Computed values

When Sc₂N (P6₃mc, No. 186) is calculated with DFT (r2SCAN), the ε2^inter(3 eV) is 5.5 and the ε2^inter(5 eV) is 6.7.

We ran DFT (r2SCAN) on Fe₂Ni₂₁B₆ (Fm3̄m, No. 225) and found that its magnetic moment is 0.39 μB/atom.

We ran DFT (r2SCAN) on BaCa₂In₆O₁₂ (P6̄, No. 174) and found that its modulus of rigidity (G) is 66.8 GPa, its modulus of elasticity is 174 GPa, its Poisson's ratio is 0.31, its volumetric mass density is 6.60 g/cm3, its B is 149 GPa and its universal anisotropy is 0.15.

When BaSr₂Hf₂O₇ (I4/mmm, No. 139) is calculated with DFT (r2SCAN), the electron density-of-states effective mass is 0.99 m_e, the 300 K effective density of conduction-band states NC is 2.5e+19 cm⁻³, the energy offset of the second conduction band from the first is 0.16 eV, the hole effective mass is 1.9 m_e, the m*_DOS,h is 3.1 m_e and the effective DOS Nv (T = 300 K) is 1.4e+20 cm⁻³.

When ZrCuGeAs (P4/nmm, No. 129) is calculated with DFT (r2SCAN), the ε2^inter(3 eV) is 20 and the ε2^inter(5 eV) is 9.9.

We ran DFT (r2SCAN) on Ba₄Eu₄Zn₃PtO₁₅ (P6₃mc, No. 186) and found that its electron density-of-states effective mass is 15 m_e, its 300 K effective density of conduction-band states NC is 1.4e+21 cm⁻³, its energy offset of the next same-spin conduction band is 0.00 eV, its energy distance to the bottom of the conduction band of opposite spin is 2.84 eV, its hole effective mass is 19 m_e and its m*_DOS,h is 7.2 m_e.

We ran r²SCAN+rVV10 on C19H15NO2 (P-1) and found that its number of electrons in occupied 2p states per C atom is 2.8, its VBM-referenced center of mass of the occupied C 2p partial DOS is -5.42 eV, its number of electrons in occupied 1s states per H atom is 0.7, its VBM-referenced center of mass of the occupied H 1s partial DOS is -6.53 eV, its number of electrons in occupied 2p states per O atom is 4.5 and its VBM-referenced center of mass of the occupied O 2p partial DOS is -5.21 eV.

When C₉H₁₄ClNO₄ (P1̄, No. 2) is calculated with r²SCAN+rVV10, the number of electrons in occupied 2p states per C atom is 3.0, the VBM-referenced center of mass of the occupied C 2p partial DOS is -4.14 eV, the number of electrons in occupied 1s states per H atom is 0.7, the VBM-referenced center of mass of the occupied H 1s partial DOS is -5.28 eV, the number of electrons in occupied 2p states per O atom is 4.7 and the VBM-referenced center of mass of the occupied O 2p partial DOS is -3.71 eV.

When C₂₀H₁₀Br₂N₂ (C2/c, No. 15) is calculated with r²SCAN+rVV10, the average C Bader charge is 0.10 e, the average H Bader charge is 0.07 e, the average N Bader charge is -1.26 e and the average Br Bader charge is -0.05 e.

When BaZrGe3O9 (P-6c2) is calculated with DFT (r2SCAN), the electric field gradient Vzz at Ba is 12.5 ×10²¹ V/m², the barium electric field gradient (EFG) asymmetry parameter is 0.00, the magnitude of the Ba quadrupole coupling constant is 71.5 MHz, the highest zero-field quadrupole resonance frequency of the Ba nuclei is 35.7 MHz, the electric field gradient Vzz at Zr is -0.39 ×10²¹ V/m² and the zirconium electric field gradient (EFG) asymmetry parameter is 0.00.

We ran r²SCAN+U on Mg₂MnWO₆ (P2₁/c, No. 14) and found that its minimum tungsten–oxygen bond distance d_min is 1.90 Å, its minimum manganese–oxygen bond distance d_min is 2.03 Å and its minimum magnesium–oxygen bond distance d_min is 2.04 Å.

We ran DFT (r2SCAN) on ScHfPd₂Al₄ (Amm2, No. 38) and found that its E_f is -0.76 eV atom⁻¹.

We ran r²SCAN+rVV10 shifted to the HSE06 gap on beryllium perrhenate (P3̄m1, No. 164) and found that its direct optical absorption onset E_onset at 1 μm⁻¹ is 5.30 eV, its theoretical absorption edge offset above Eg is 0.13 eV, its direct optical absorption onset E_onset at 10 μm⁻¹ is 5.37 eV, its direct absorption coefficient at 589 nm is 0.00 per μm and its ideal solar cell efficiency η (thickness L = 0.5 μm, direct absorption) is 0.0 %.

When La₄Au₉Al₁₃ (P6̄m2, No. 187) is calculated with DFT (r2SCAN), the number of electrons in occupied 5d states per La atom is 2.3, the DOS-weighted average of E − EF over occupied La 5d states is -2.46 eV, the number of electrons in occupied 4f states per La atom is 0.2, the DOS-weighted average of E − EF over occupied La 4f states is -1.97 eV, the number of electrons in occupied 5d states per Au atom is 9.5 and the DOS-weighted average of E − EF over occupied Au 5d states is -5.81 eV.

We ran DFT (r2SCAN) on ScNiRhZn (F-43m) and found that its average Bader volume of Sc is 9.6 Å3, its average Bader volume of Ni is 14.7 Å3, its average Bader volume of Rh is 19.4 Å3 and its average Bader volume of Zn is 12.7 Å3.

We ran DFT (r2SCAN) on PuFeC₂ (P4/nmm, No. 129) and found that its resistivity–mean free path product along the worst axis is 52.5 ×10⁻¹⁶ Ω m².